Computed values

| Crystal | Space group | Case | Method | Remark | Result |
|---|---|---|---|---|---|
| PbSe | #63 | - | r2SCAN+rVV10 | - | lowest optical phonon frequency at Γ (imaginary shown as negative) 21.47 cm^-1 |
| GeSnSTe | R3m | - | PBE | - | lowest optical phonon frequency at Γ (imaginary shown as negative) 58.55 cm^-1 |
| AuB3O6 | C2 | - | MACE-MPA-0 (machine-learned potential) | - | lowest optical phonon frequency at Γ (imaginary shown as negative) 104.4 cm^-1 |
| RbH2PO3Te | #8 | on the lattice of KH2PO3Te | PBEsol | - | lowest optical phonon frequency at Γ (imaginary shown as negative) 75.29 cm^-1; relative permittivity εr (electronic contribution, averaged over directions) 3.446; direction-averaged n(0) 1.856 |
| Cd2SSe | R3m | - | MACE-MPA-0 (machine-learned potential) | - | lowest optical phonon frequency at Γ (imaginary shown as negative) 35.72 cm^-1 |
| TiSiO4 | P63mc | - | MACE-MPA-0 (machine-learned potential) | - | lowest optical phonon frequency at Γ (imaginary shown as negative) -65.37 cm^-1 |
| GaS | - | two-dimensional (2D) nanosheet | PET-OMat-S (machine-learned potential) | - | lowest optical phonon frequency at Γ (imaginary shown as negative) 67.59 cm^-1 |
| HfTe2 | #164 | +1% biaxial strain in the (0001) plane | PBE+D3(BJ) | - | lowest optical phonon frequency at Γ (imaginary shown as negative) 99.63 cm^-1 |
| Al3PAsSb | P3m1 | - | PET-OMat-S (machine-learned potential) | - | lowest optical phonon frequency at Γ (imaginary shown as negative) 54.89 cm^-1 |
| BaSc2Si2O8 | #147 | - | rigid-ion Morse (force field) | doubtful: it relaxed to a cell whose proportions differ from the given one's by over 8% | lowest optical phonon frequency at Γ (imaginary shown as negative) 83.98 cm^-1 |
| Mg3GaAlO6 | #160 | - | MACE-MPA-0 (machine-learned potential) | - | lowest optical phonon frequency at Γ (imaginary shown as negative) 77.88 cm^-1 |
| WSTe | R3m | - | r2SCAN+rVV10 | - | lowest optical phonon frequency at Γ (imaginary shown as negative) 156.4 cm^-1 |
| monoclinic NiWO4 | - | +3% uniaxial strain along [100] | SevenNet-l3i5 (machine-learned potential) | not the ground state | lowest optical phonon frequency at Γ (imaginary shown as negative) 92.76 cm^-1 |
| hexagonal NiTe | - | -2% uniaxial strain along [0001] | LDA | - | lowest optical phonon frequency at Γ (imaginary shown as negative) 99.68 cm^-1 |
| orthorhombic SiS2 | Ibam | - | PBE+D3(BJ) | - | lowest optical phonon frequency at Γ (imaginary shown as negative) 84.93 cm^-1; relative permittivity εr (electronic contribution, averaged over directions) 4.287; direction-averaged n(0) 2.071 |
| InGaSSe | - | sheet | LDA | - | lowest optical phonon frequency at Γ (imaginary shown as negative) 52.03 cm^-1 |
| InGaSeTe | #160 | +1.5% biaxial strain in the (0001) plane | PET-OMAD-S+D3(BJ) (machine-learned potential) | - | lowest optical phonon frequency at Γ (imaginary shown as negative) 38.09 cm^-1 |
| Pb4S3Se | #166 | -2.4% uniaxial strain along [0001], other dimensions held | PET-MAD-S 1.6 (machine-learned potential) | - | lowest optical phonon frequency at Γ (imaginary shown as negative) 36.97 cm^-1 |
| VIn3O6 | #146 | - | PET-OMat-S (machine-learned potential) | - | lowest optical phonon frequency at Γ (imaginary shown as negative) 125.0 cm^-1 |
| Cs2AgGaCl6 | #164 | - | PBE | - | lowest optical phonon frequency at Γ (imaginary shown as negative) 33.64 cm^-1 |
| Al4HfZrC5 | R3m | - | PET-MAD-S 1.6 (machine-learned potential) | - | lowest optical phonon frequency at Γ (imaginary shown as negative) 101.7 cm^-1 |
| LiGaAsCl | #24 | -2% biaxial strain in the (010) plane | PBE | - | lowest optical phonon frequency at Γ (imaginary shown as negative) 72.66 cm^-1 |
| LaSc2S4Br | #123 | - | r²SCAN | - | lowest optical phonon frequency at Γ (imaginary shown as negative) 25.69 cm^-1 |
| GeSi3 | P3m1 | - | revPBE | - | lowest optical phonon frequency at Γ (imaginary shown as negative) 88.66 cm^-1 |
| NiAg | P-6m2 | - | LDA | - | lowest optical phonon frequency at Γ (imaginary shown as negative) 102.4 cm^-1 |
| SnGeO4 | #65 | +3% biaxial strain in the (001) plane | SevenNet-l3i5 (machine-learned potential) | - | lowest optical phonon frequency at Γ (imaginary shown as negative) 141.4 cm^-1 |
| Heusler LiPd2Ga | Fm-3m | - | PBEsol | - | lowest optical phonon frequency at Γ (imaginary shown as negative) 146.9 cm^-1 |
| SiSn | #194 | - | PET-OMAD-S (machine-learned potential) | - | lowest optical phonon frequency at Γ (imaginary shown as negative) 38.42 cm^-1 |
| ScInAlN3 | #156 | +0.5% biaxial strain in the (0001) plane | PBEsol | - | lowest optical phonon frequency at Γ (imaginary shown as negative) 131.0 cm^-1; relative permittivity εr (electronic contribution, averaged over directions) 8.259; direction-averaged n(0) 2.874; refractive index difference ne − no -0.014 |
| NaInO2 | R-3m | - | PET-OMat-S (machine-learned potential) | - | lowest optical phonon frequency at Γ (imaginary shown as negative) -126.9 cm^-1 |
| KAgGeF6 | #216 | - | PBE+D3(BJ) | - | lowest optical phonon frequency at Γ (imaginary shown as negative) -51.22 cm^-1 |
| SnO | - | sheet, -0.8% biaxial strain in its plane | PBEsol | - | lowest optical phonon frequency at Γ (imaginary shown as negative) 94.96 cm^-1 |